Simulation summary

Within harmonic transition-state theory on RPBE//rev-vdW-DF2, the reaction of adsorbed RuCl2(CO)3 with adsorbed B to give adsorbed RuCl(CO)3 and adsorbed BCl on Ru(0001) pre-covered with 23.9 B atoms per nm² (slab cell with a surface area of 1.59 nm²) (remark: an adsorbed state may be short-lived; the barrier may be too high, as the path starts above the reactants' lowest state; the surface itself rearranges; the layer rearranges into a higher form than its reference, and a lower one may exist; the search may have missed a lower arrangement of the layer; may be too fast, as any rise to the separated fragments isn't counted) is found to have a log10(k_f/s⁻¹) at 200 °C, per site at unit coverages of -11.3, a log10(k_f/s⁻¹) at 300 °C, per site at unit coverages of -7.0 and a log10(k_f/s⁻¹) at 400 °C, per site at unit coverages of -4.0.
Within LAK on r2SCAN geometries, an In atom (bonded to 6 O at 2.09 to 2.23 Å) in In2O3 in the amorphous phase (non-defective cell, melt-quench realization 5) (remark: such values missed their lab check, which had only other elements; a learned potential made the glass) is found to have a ¹¹⁵In C_Q of -137 MHz.
Within r2SCAN on r2SCAN+rVV10 geometries, an N atom (in C2H6N; bonded to 2 C, and to Ti of the surface) of the adsorbed product of the step Zr(NMe2)4 → Zr(NMe2)3* + NMe2* on clean TiN(100) surface (coverage 0.86 × 10¹⁴ cm⁻²) (remark: the program warned about the relaxation's electronic state; the product may have lower forms; the hole is probably overscreened in this small cell) is found to have a N Bader charge (core-hole state, incl. hole charge) of -1.19 e and a gain in QTAIM electron population of the adsorbate due to the core hole (exaggerates the charge transfer) of 0.58.
The band of the Si-O stretch of OH bonded to Si (mixed with the motion of the slab's own bonds; bend of OH bonded to Si; the higher in wavenumber of 2 such; 4 modes per cell) at the reacting site after the step O-H* + MoCl5 → O-MoCl4* + HCl on alpha-cristobalite SiO2 (101) surface carrying 4.9 × 10¹⁴ single silanols/cm² (1.6 nm² per periodic cell) was studied in r2SCAN+rVV10 (remark: such values missed their lab check in r2SCAN+rVV10; the product may have lower forms), where its min. harmonic freq. in the band equals 965 cm⁻¹ and its position of the band's highest-lying mode in the harmonic approximation equals 990 cm⁻¹.
Within DFT (r2SCAN), Bi at the Σ5 (310)[001] symmetric tilt grain boundary in fcc Au (substituting for Au 1.4 Å from the boundary plane, one solute atom per 0.54 nm²) (remark: this method missed its lab check) is found to have an E_seg vs. substitutional solute in bulk Au (E_seg < 0: segregation favored) of -0.91 eV.
Within RPBE on rescaled r2SCAN geometries, a free-standing 4.03 nm thick (110) film of OsAl (Pm-3m) (19 atomic layers) (remark: this method missed its lab check on elements' work functions) is found to have a Φ of 4.73 eV.
H loss from cyclo[CCHCHCHCHCH]* to the surface, giving cyclo[CCCHCHCHCH]* + H*, on Si/Ti-terminated Ti5Si3(0001) was studied in r2SCAN+rVV10//rev-vdW-DF2 (remark: the same calculation in rev-vdW-DF2 missed its lab check; run without spin, with rev-vdW-DF2's change with spin added; the program warned about an electronic state), where its forward barrier E_a,fwd, referenced to the adsorbed reactant equals 0.62 eV.
The band of the O-H stretch of OH bonded to Ga and Mo (one mode per cell) at the reacting site after the step O-H* + MoO2Cl2 → O-MoO2Cl* + HCl on amorphous InGaZnO4 surface with 6.9 OH groups per nm² (1.2 nm² per periodic cell) was studied in rev-vdW-DF2 (remark: such values missed their lab check in r2SCAN+rVV10; one small patch, and a learned potential made the glass; the product may have lower forms), where its harmonic normal-mode frequency equals 3657 cm⁻¹.
A vanadium dopant on a B site in zinc-blende boron nitride was studied in DD-RSH-CAM, where its nearest-neighbour V–N distance, charge state -1 equals 1.85 Å and its off-center displacement of V (charge state -1) equals 0.07 Å.
Within RPBE ΔSCF on r2SCAN+rVV10 geometries, an N atom (bonded to N, and to 2 Ta of the surface) of intact adsorbed N2 on clean, distorted cubic TaN(100) surface (coverage 0.65 × 10¹⁴ cm⁻²) (remark: its lab check passed, but had no case like this; the thin slab distorts; the surface is metastable, as it has a lower form; the slab is probably too thin, so it may be 0.4 eV off) is found to have a BE(N 1s) relative to the Fermi edge with single-line experimental calibration of 398.74 eV and a XPS chemical shift of N 1s from the substrate component of 0.29 eV.
Within r2SCAN on HSE06 geometries, a N dopant on an O site next to a F dopant on an O site in magnesium oxide (charge state +1, total spin 1/2, approximate point group C2) is found to have a total spin population on the F atoms of 0.00 electrons, a total spin population on the Mg atoms of 0.06 electrons, a total spin population on the N atoms of 0.76 electrons and a total spin population on the O atoms of 0.18 electrons.
(Ga, Nb) co-doped BaZrO3 perovskite (1 Ga and 1 Nb on Zr sites per 8 f.u.) (lowest-energy configuration located, stress-free, space-group symmetry C2/m, a_pc ≤ b_pc ≤ c_pc, clamped single domain at 0 K) was studied in r2SCAN+rVV10 with PBEsol's Born charges and ε∞ (remark: this method missed its lab check; its symmetry isn't settled; its force constants are noisier than usual), where its min. principal dielectric constant (static) equals 54.1, its intermediate principal value of the static permittivity tensor equals 54.6 and its largest eigenvalue of the static dielectric tensor equals 66.9.
Within ωB97X-D3(BJ), the transition state of the gas-phase ligand exchange MoO2Br2 + TiCl4 → MoO2BrCl + TiBrCl3 (singlet path, step 2 of 2) is found to have an absolute value of the imaginary frequency of 61 cm⁻¹ and a sum of Hirshfeld atomic charges Σq over the fragment from reactant 1 of 0.07 e.
A vacancy on the Y sublattice next to a N interstitial in orthorhombic yttrium monosilicide (Cmcm, orthorhombic) (in a hole beside the vacant site) was studied in DFT-PBEsol (remark: not checked against measurements; probably only metastable against splitting into two defects), where its E_f − E_f,min for N sites, Y-rich limit bounded by zero native defect formation energy equals 5.42 eV, its E_f − E_f,min for N sites, Si-rich limit bounded by zero native defect formation energy equals 1.27 eV and its defect formation energy relative to the lowest-energy N site, with chemical potentials halfway between their extremes equals 3.07 eV.
the water-solvated [SbBr(OH)2(H2O)] complex (seesaw geometry, singlet state) was studied in B3LYP-D4/C-PCM with 12 explicit outer waters, where its mean distance from antimony to the coordinated bromine atoms equals 2.898 Å, its average antimony–hydroxide bond distance equals 2.019 Å, its mean Sb–O(aqua) distance equals 2.259 Å, its hydrogen-bond number N_HB (donor: solute, acceptor: outer waters) equals 4 and its H-bond count with outer waters (solute as acceptor) equals 5.
A vacancy of O in cubic Sc2O3 (Ia-3) (net spin 0 μB at charge +2 and 1 μB at charge +1) was studied in hybrid DFT (HSE06), where its mass-weighted structural difference ΔQ = (Σ m_i ΔR_i²)^½ between charge states +2 and +1 equals 2.03 amu^½ Å and its maximum atomic displacement between charge states +2 and +1 equals 0.15 Å.
Within optB88-vdW//rev-vdW-DF2, the fragmentation of adsorbed Mo(CO)2 into Mo(CO) and CO adspecies on Si-terminated Mo5Si3(110) (remark: the same calculation in rev-vdW-DF2 missed its lab check; only an estimate, as no saddle converged) is found to have a forward barrier E_a,fwd, referenced to the adsorbed reactant of 0.66 eV.
Pd in place of one Si atom 5.0 Å below the Ni/Si-terminated NiSi(010) surface (axes b < a < c) was studied in r2SCAN+rVV10 on rescaled rev-vdW-DF2 geometries (remark: the same calculation in rev-vdW-DF2 missed its lab check on pure metals), where its energy to replace one silicon atom with palladium using the elemental solids as reservoirs equals 1.57 eV.
Within PBEsol on HSE06 geometries, Si on P's site in zinc-blende GaP (F-43m) (charge 0, spin 1/2, about Cs symmetry, nucleus: Ga with 1 Si at 2.36 Å and 3 P at 2.36 to 2.38 Å, 2.36 Å from the atom with the most spin) (remark: probably depends on the cell's size; sensitive to the k-mesh) is found to have an atomic spin population (Voronoi partitioning) of 0.002 electrons.
Within DFT (r2SCAN), an excess chlorine atom in a-TiSi (ensemble average over cells, no zero-point contribution) (remark: not checked against measurements; one hop may have a higher saddle; a saddle's energy may be too low, if the glass itself settled; an unconverged hop may be higher; for H in metallic glasses such barriers are mostly above the measured ones; a learned potential made the glass) is found to have an activation energy of permeability (per atom, from Cl2 gas) of 2.29 eV.
Antisite mixing between the sublattices of cubic cobalt aluminide (Pm-3m, cubic) (S = 0.91 on a scale from 0 (random) to 1 (ordered), ferromagnetic start, no lattice vibrations, directional average) was studied in LDA + Kubo-Greenwood on PBEsol geometries (remark: not checked against measurements; from only two cells; a cell was relaxed with other moments than it ended with), where its spin-resolved residual resistivity for spin aligned with the starting magnetization equals 200 μΩ-cm and its spin-resolved residual resistivity for spin opposite to the starting magnetization equals 350 μΩ-cm.
Within rev-vdW-DF2, ScBr on the Sc/Si-terminated ScSi(010) surface (c < a < b setting) (remark: this method missed its lab check) is found to have a reaction energy of formation from solid scandium, gaseous HBr and gaseous H2 of -1.78 eV.
Within DFT (r2SCAN), interstitial H in amorphous In-Si oxide (In:Si = 14:1) (152-atom sample no. 6) (remark: a learned potential made the glass; not checked against measurements; the RPA puts such levels lower in energy; the trap may ionise in a larger cell) is found to have a defect level +1/-1 below E_C (positive = below the CBM), with each charge state at its minimum-energy site of -1.11 eV.
gaseous Mo(SiCl3)Cp(CO)2 was studied in ωB97X-D3(BJ), where its molecular dipole moment equals 4.23 D.
Within RPBE//rev-vdW-DF2, H atom transfer from adsorbed AlH3 to the Al-terminated NiAl(100) surface, leaving AlH2* (remark: this method puts whole depositions too far uphill) is found to have a surface reaction energy ΔE, each adsorbate in its own cell of -0.16 eV.
Within r2SCAN on r2SCAN+rVV10 geometries, a polar o-phase (Pca21) Hf0.5Zr0.5O2 (111) film with 5 layers of metal ions and vacuum on both sides (polar axis c, Hf and Zr in alternate planes, with 1 × (O replaced by N on the positive face and H⁺ added on the negative face) per 45 Å² cell) (remark: not checked against measurements; sensitive to the arrangement of H) is found to have a vacuum level (VL) offset of the +P face with respect to the −P face of 0.50 eV.
Within r2SCAN+rVV10, hexagonal carbon (P63/mmc, hexagonal) (graphitic phase, under uniaxial tensile stress along [10-10]) is found to have a gap between the layers (at 0% tensile strain) of 3.333 Å, a gap between the layers (at 1% tensile strain) of 3.333 Å, a gap between the layers (at 2.5% tensile strain) of 3.342 Å, a gap between the layers (at 5% tensile strain) of 3.347 Å, a gap between the layers (at 7.5% tensile strain) of 3.361 Å and a gap between the layers (at 10% tensile strain) of 3.362 Å.
the gas-phase protolysis MoHCp2I + HI → MoCp2I2 + H2 was studied in r2SCAN-D4//ωB97X-D3(BJ) (remark: the same calculation in ωB97M-V missed its lab check on activation energies), where its H(TS) − H(separated reactants) at 298 K on the singlet (S = 0) surface equals 92.3 kJ mol⁻¹.
The reaction Si-O + CH3OH → Si-OCH3 + H-O of one molecule with one Si-O bond in p-OSG (SiCOH) with 2 CH3 per 3 Si (cell composition Si27C18O45H54) (at one 1.63 Å bond selected for a low product energy, attacked Si coordinated by 3 O and 1 C, leaving O by 2 Si, Si–O–Si angle 138°) was studied in r2SCAN+rVV10 (remark: the glass is a bond-switching model), where its calculated E_g (Γ point, unreacted cell without the molecule) equals 6.33 eV, its calculated Γ–Γ gap of the periodic cell at the reactant-complex geometry equals 5.03 eV and its calculated supercell band gap at Γ in the product state equals 6.28 eV.
Within DD-RSH-CAM, interstitial Ti in InAlP2 (P-4m2) (remark: a lower state may be missing; a further charge may be stable; this method missed its lab check) is found to have a highest stable charge q of 3 e and a lowest thermodynamically stable charge state of 0.00 e.
A vacancy of O next to a vacancy of O in monoclinic HfO2 (P21/c) (on the O site with 4 Hf neighbours at a mean 2.20 Å and the O site with 4 Hf neighbours at a mean 2.20 Å, net spin 0 μB at charge -2 and 1 μB at charge -3) was studied in DD-r2SCAN (remark: the spin is unsure; a lower electronic state was found; such values missed their lab check), where its relaxation energy in charge state -2, from the equilibrium geometry of charge state -3 equals 0.59 eV, its Huang–Rhys factor in charge state -2, starting from the geometry of charge state -3 equals 14, its effective vibrational energy ħΩ of the charge -2 state along the -2/-3 configuration coordinate equals 29 meV, its relaxation energy in charge state -3, from the equilibrium geometry of charge state -2 equals 0.55 eV, its Huang–Rhys factor in charge state -3, starting from the geometry of charge state -2 equals 13 and its effective vibrational energy ħΩ of the charge -3 state along the -2/-3 configuration coordinate equals 28 meV.
An H atom (neighbours Ga at 1.64 Å (which has 4 O), In at 2.09 Å (5 O); nearest O at 2.48 and 2.54 Å) at an O vacancy with one H 3.3 Å away (charge -1; as H on metal; the missing O was bonded to 1 In and 2 Ga; the metals nearest to the vacant site are In at 1.5 Å, Ga at 1.7 Å, Ga at 2.7 Å, Ga at 3.5 Å and In at 3.7 Å) in amorphous In-Ga-O with In:Ga = 1:1 was studied in HSE06 on r2SCAN geometries (remark: such values missed their lab check, which had only other elements; a learned potential made the glass; metals trap two of the electrons, and in HSE06 such forms are almost never as stable as charge +1), where its ²H quadrupolar coupling constant (C_Q) equals 0.070 MHz and its asymmetry η_Q of the quadrupole coupling tensor equals 0.17.